Calculations on Ce(CO₃)₂ [I4̄2d, No. 122] with r2SCAN + spin-orbit coupling yield an energy separation of the spin-split valence bands of 1 meV and a SOC-induced conduction-band spin splitting of 83 meV.
With DFT (r2SCAN), we obtain for Mg₂NiIr₃Si₄ [P4̄m2, No. 115] a spectral width of the indefinite-permittivity range of 0.00 eV and a mean imaginary part of the interband dielectric function from 800 to 2500 nm of 45.
With DFT (r2SCAN), we obtain for PdCr2Se4 [Fd-3m] an ε″ (interband, 0.5 eV) of 49, an ε″ (interband, 0.75 eV) of 21, an ε″ (interband, 1 eV) of 8.3, an ε″ (interband, 1.25 eV) of 7.1, an ε″ (interband, 1.5 eV) of 5.8 and an ε″ (interband, 2 eV) of 7.5.
Calculations on VZn2Al [P4/mmm] with DFT (r2SCAN) (remark: metallic, and in good metals electrons carry most of the heat) yield a Pugh's ratio B/G of 1.20, a speed of longitudinal sound waves of 5.93 km/s, a transverse acoustic velocity of 3.72 km/s, an average sound velocity of 4.10 km/s, a Debye temperature TD of 508 K and a minimum lattice thermal conductivity of 1.3 W/m·K.
Calculations on Ti₄Ni₂N [Fd3̄m, No. 227] with DFT (r2SCAN) yield a compression modulus of 195 GPa.
With r2SCAN+rVV10 shifted to the HSE06 gap, we obtain for Rb₂Ni₂UTe₄ [P1̄, No. 2] a computed absorption edge offset above Eg of 0.16 eV, a photon energy at which the direct absorption coefficient reaches 10 μm⁻¹ of 1.60 eV, a direct contribution to the absorption coefficient at 589 nm of 25 per μm and a η_max of an ideal 0.5 μm thick solar cell (direct transitions only) of 27.9 %.
With r2SCAN+U, we obtain for CaFe₅O₇ [P2₁/m, No. 11] a me* of 3.00 m₀.
With r2SCAN+rVV10, we obtain for In2PaI4Cl2 [C2/m] a density of states effective mass for electrons of 4.2 m₀, an effective conduction band density of states (300 K) of 2.2e+20 cm⁻³, an energy separation to the next conduction band of the same spin of 0.01 eV, a ΔE from CBM to opposite-spin CBM of 0.49 eV, a density of states effective mass of holes of 15 m₀ and a hole effective density of states (Nv) at 300 K of 1.4e+21 cm⁻³.
Calculations on NiCuSi [P6₃/mmc, No. 194] with DFT (r2SCAN) yield an ε″ (interband, 0.5 eV) of 10, an ε″ (interband, 0.75 eV) of 10, an ε″ (interband, 1 eV) of 14, an ε″ (interband, 1.25 eV) of 14, an ε″ (interband, 1.5 eV) of 14 and an ε″ (interband, 2 eV) of 15.
Calculations on HfMo₂Be₉ [R3̄m, No. 166] with DFT (r2SCAN) yield a distance between nearest beryllium atoms of 2.19 Å, a shortest Mo–Be bond length of 2.55 Å and a shortest Hf–Be bond length of 2.58 Å.
Calculations on Ba₂PuTcO₆ [Fm3̄m, No. 225] with r2SCAN+U yield an average atomic basin volume of barium from Bader analysis of 22.8 Å3, an average atomic basin volume of plutonium from Bader analysis of 15.2 Å3, an average atomic basin volume of technetium from Bader analysis of 10.4 Å3 and an average atomic basin volume of oxygen from Bader analysis of 13.2 Å3.
With r2SCAN+U, we obtain for Cu₂InF₆ [Pnnm, No. 58] a Vzz(Cu) of -9.37 ×10²¹ V/m², an EFG asymmetry parameter η at the Cu site of 0.10, a size of the Cu NMR quadrupolar coupling CQ of 49.8 MHz, a highest zero-field quadrupole resonance frequency of the Cu nuclei of 25.0 MHz, a Vzz(In) of 6.51 ×10²¹ V/m² and an EFG asymmetry parameter η at the In site of 0.28.
Calculations on V₂Ni₉Ga [P4/mmm, No. 123] with DFT (r2SCAN) yield a ΔHf of -0.24 eV atom⁻¹.
With DFT (r2SCAN), we obtain for Ti6ZnC [R-3] a titanium 3d density of states at the Fermi energy per eV per titanium atom of 1.00, a zinc 3d density of states at the Fermi energy per eV per zinc atom of 0.019 and a carbon 2p density of states at the Fermi energy per eV per carbon atom of 0.13.
With DFT (r2SCAN), we obtain for CaSc₂Cu₉ [R3̄m, No. 166] a bulk resistivity times mean free path along the axis where the product is largest of 11.8 ×10⁻¹⁶ Ω m².
With DFT (r2SCAN), we obtain for Ca₃MgAu₂ [Immm, No. 71] a calcium 3d density of states at the Fermi energy per eV per calcium atom of 0.54 and a gold 5d density of states at the Fermi energy per eV per gold atom of 0.031.
With r2SCAN shifted to the HSE06 gap, we obtain for CdSbO2Cl [P21/m] a photon energy at which the direct absorption coefficient reaches 1 μm⁻¹ of 3.65 eV, a computed absorption edge offset above Eg of 0.16 eV, a photon energy at which the direct absorption coefficient reaches 10 μm⁻¹ of 4.90 eV, a direct contribution to the absorption coefficient at 589 nm of 0.00 per μm and a η_max of an ideal 0.5 μm thick solar cell (direct transitions only) of 0.7 %.
Calculations on FeCoRh [I4mm, No. 107] with DFT (r2SCAN) yield an occupation n_3d per Fe atom of 6.6, a barycentre of the filled part of the Fe 3d band referenced to the Fermi energy of -3.35 eV, an occupation n_3d per Co atom of 7.7, a barycentre of the filled part of the Co 3d band referenced to the Fermi energy of -2.86 eV, an occupation n_4d per Rh atom of 8.4 and a barycentre of the filled part of the Rh 4d band referenced to the Fermi energy of -2.98 eV.
Calculations on AgCuPO₄ [I4̄, No. 82] with r2SCAN+U yield an occupation n_4d per Ag atom of 9.9, a normalized first moment of the occupied Ag 4d projected density of states about the VBM of -1.70 eV, an occupation n_3d per Cu atom of 9.2, a normalized first moment of the occupied Cu 3d projected density of states about the VBM of -4.12 eV, an occupation n_3p per P atom of 1.1 and a normalized first moment of the occupied P 3p projected density of states about the VBM of -6.18 eV.
With r2SCAN shifted to the HSE06 gap, we obtain for La3(BO3)S3 [P-1] a long-wavelength refractive index of 2.28, an ε∞ of 5.18, a RI at 589 nm of 2.38, a long-wavelength birefringence of 0.060, a refractive-index anisotropy at 589 nm of 0.071 and a photon energy at which the direct absorption coefficient reaches 1 μm⁻¹ of 3.23 eV.
With DFT (r2SCAN), we obtain for HoPdGe [Imm2, No. 44] an average atomic basin volume of holmium from Bader analysis of 15.9 Å3, an average atomic basin volume of palladium from Bader analysis of 21.4 Å3 and an average atomic basin volume of germanium from Bader analysis of 20.0 Å3.
With DFT (r2SCAN), we obtain for YNiSn [P6̄2m, No. 189] a DOS at the Fermi level of 0.36 per eV per atom.
Calculations on Sc₃TiRu₄ [P4/mmm, No. 123] with DFT (r2SCAN) yield a volume-normalized absorption cross section of a small nanosphere in water (400–700 nm) of 11 μm²/μm³ and a volume-normalized absorption cross section of a small nanosphere in water (700–1350 nm) of 8.6 μm²/μm³.
With DFT (r2SCAN), we obtain for Sc₃InO [Pm3̄m, No. 221] an ε″ (interband, 0.5 eV) of 3.4, an ε″ (interband, 0.75 eV) of 16, an ε″ (interband, 1 eV) of 16, an ε″ (interband, 1.25 eV) of 12, an ε″ (interband, 1.5 eV) of 20 and an ε″ (interband, 2 eV) of 16.